DFT results

crystal; space group; case; functional; remark; result
ZnPtPd2; P4/mmm; -; SCAN; -; density of electronic states g(E) within roughly 0.2 eV on either side of the Fermi level 0.921 states/eV per atom
C15 NbCo2; Fd-3m; +2% strain applied along the [111] axis; LDA; -; "density of electronic states g(E) within roughly 0.2 eV on either side of the Fermi level 1.545 states/eV per atom; total energy per atom referenced to zero strain 5.453 meV per atom; uniaxial tensile stress (negative in compression) 7.143 GPa"
MnCo; Pm-3m; -; v2-sregTM; -; "density of electronic states g(E) within roughly 0.2 eV on either side of the Fermi level 0.789 states/eV per atom; average Fermi velocity 3.492 10⁵ m/s; spin polarisation near the Fermi level 85.19 %; maximum site-projected spin moment 2.887 Bohr magnetons"
TiGe; Cmcm; -; LDA; -; density of electronic states g(E) within roughly 0.2 eV on either side of the Fermi level 0.517 states/eV per atom
WSeTe; P-3m1; -; optB88-vdW; -; density of electronic states g(E) within roughly 0.2 eV on either side of the Fermi level 0.429 states/eV per atom
AsSbOS2; P4/nmm; -; rMS-RPBEl; -; density of electronic states g(E) within roughly 0.2 eV on either side of the Fermi level 0.041 states/eV per atom
ScTiFe4; F-43m; -; AM05; doubtful; "density of electronic states g(E) within roughly 0.2 eV on either side of the Fermi level 0.714 states/eV per atom; spin polarisation near the Fermi level 14.38 %; maximum site-projected spin moment 1.989 Bohr magnetons"
TiPd3Au2; Cmmm; -; HSE06; -; density of electronic states g(E) within roughly 0.2 eV on either side of the Fermi level 0.344 states/eV per atom
ZrAuZn; I4mm; -; HSE06; -; "density of electronic states g(E) within roughly 0.2 eV on either side of the Fermi level 0.615 states/eV per atom; average Fermi velocity 4.898 10⁵ m/s"
Li6Ag2B; Fm-3m; -; SCAN; -; density of electronic states g(E) within roughly 0.2 eV on either side of the Fermi level 0.395 states/eV per atom
Y2PtP; Amm2; on the lattice of Ca2PtP; vdW-DF2; doubtful: it relaxed to a cell whose proportions differ from the given one's by over 8%; "density of electronic states g(E) within roughly 0.2 eV on either side of the Fermi level 0.504 states/eV per atom; average Fermi velocity 3.753 10⁵ m/s"
BaSrAg4Ge2Si2; Amm2; +4.5% biaxial strain in the (001) plane, other dimensions held; r2SCAN; -; "density of electronic states g(E) within roughly 0.2 eV on either side of the Fermi level 0.353 states/eV per atom; total energy per atom referenced to zero strain 36.66 meV per atom; mean in-plane stress (negative in compression) 5.377 GPa"
LaAu2Ge2; I4/mmm; -; PBEsol; -; density of electronic states g(E) within roughly 0.2 eV on either side of the Fermi level 0.287 states/eV per atom
TiPt5P; P4/mmm; sheared by +1.5% between the [110] and [001] axes; PBEsol; -; "density of electronic states g(E) within roughly 0.2 eV on either side of the Fermi level 0.606 states/eV per atom; total energy per atom referenced to zero strain 0.687 meV per atom; σ_shear 0.981 GPa"
TiZrC2; R-3m; -; WC; -; "density of electronic states g(E) within roughly 0.2 eV on either side of the Fermi level 0.158 states/eV per atom; average Fermi velocity 5.375 10⁵ m/s"
Sn2Si2CGe3; Amm2; at 8 GPa; PBEsol; -; density of electronic states g(E) within roughly 0.2 eV on either side of the Fermi level 0.175 states/eV per atom
CoPdNi2; R3m; (0001) plane strained biaxially by +2.4%; HISS; doubtful: the run may have ended in a false, metastable or unconverged electronic or spin state; "density of electronic states g(E) within roughly 0.2 eV on either side of the Fermi level 0.288 states/eV per atom; spin polarisation near the Fermi level -22.41 %; maximum site-projected spin moment 1.969 Bohr magnetons; total energy per atom referenced to zero strain -24.64 meV per atom; mean in-plane stress (negative in compression) -0.602 GPa"
Sr2Au; Fm-3m; -; HSE06; -; "density of electronic states g(E) within roughly 0.2 eV on either side of the Fermi level 0.870 states/eV per atom; average Fermi velocity 4.333 10⁵ m/s; modulus of rigidity (Hill average) 5.79 GPa; Hill-averaged Young's modulus 16.07 GPa; elastic tensor component C11 50.81 GPa; elastic tensor component C12 10.02 GPa"
Ta3NbRh4; I4/mmm; -; r2SCAN; -; density of electronic states g(E) within roughly 0.2 eV on either side of the Fermi level 0.749 states/eV per atom
Sr2BiSb2; Immm; same cell size and shape as Ba2BiSb2; HSE06; -; density of electronic states g(E) within roughly 0.2 eV on either side of the Fermi level 0.356 states/eV per atom
Pd5InAs; P4/mmm; -; rVV10; -; density of electronic states g(E) within roughly 0.2 eV on either side of the Fermi level 0.196 states/eV per atom
Pt3Zn2Sb; P-3m1; same cell size and shape as Rh3Zn2Sb; HSE06; -; density of electronic states g(E) within roughly 0.2 eV on either side of the Fermi level 0.289 states/eV per atom
Y3Au2Ga; P4/mmm; -; HSE06; -; density of electronic states g(E) within roughly 0.2 eV on either side of the Fermi level 0.435 states/eV per atom
In2Te; C2/m; (001) plane strained biaxially by -4.5%; PBEsol; -; "density of electronic states g(E) within roughly 0.2 eV on either side of the Fermi level 0.301 states/eV per atom; mean in-plane stress (negative in compression) -1.204 GPa"
HfAgZn; P4/nmm; -; vdW-DF-cx; -; density of electronic states g(E) within roughly 0.2 eV on either side of the Fermi level 0.513 states/eV per atom
Si5CGe4; R3m; -1% strain applied along the [0001] axis; WC; -; density of electronic states g(E) within roughly 0.2 eV on either side of the Fermi level 0.071 states/eV per atom
ScZr4Tl; Cmmm; -; HSE06; -; "density of electronic states g(E) within roughly 0.2 eV on either side of the Fermi level 0.509 states/eV per atom; modulus of rigidity (Hill average) 45.48 GPa; Hill-averaged Young's modulus 115.3 GPa; Hill-averaged Poisson ratio 0.267; aggregate compressional wave velocity VP 4.425 km/s; aggregate shear-wave velocity VS 2.494 km/s"
LaHfIr2; P4/mmm; -; PBEsol; -; "density of electronic states g(E) within roughly 0.2 eV on either side of the Fermi level 0.812 states/eV per atom; average Fermi velocity 3.411 10⁵ m/s; modulus of rigidity (Hill average) 43.93 GPa; Hill-averaged Young's modulus 120.3 GPa; elastic tensor component C11 188.1 GPa; elastic tensor component C12 121.1 GPa"
AuAg2Zn; P4/mmm; same cell size and shape as AuCu2Zn; optB88-vdW; -; "density of electronic states g(E) within roughly 0.2 eV on either side of the Fermi level 0.263 states/eV per atom; average Fermi velocity 10.39 10⁵ m/s"
PtCu2; Fm-3m; -; PBEsol; -; "density of electronic states g(E) within roughly 0.2 eV on either side of the Fermi level 0.416 states/eV per atom; average Fermi velocity 3.370 10⁵ m/s"
RePt8; I4/mmm; -; HSEsol; -; density of electronic states g(E) within roughly 0.2 eV on either side of the Fermi level 0.785 states/eV per atom
VCr3B2; Fmm2; +1.6% [001] uniaxial strain, lateral dimensions fixed; r2SCAN; -; "density of electronic states g(E) within roughly 0.2 eV on either side of the Fermi level 0.745 states/eV per atom; total energy per atom referenced to zero strain 3.888 meV per atom; uniaxial tensile stress (negative in compression) 8.145 GPa"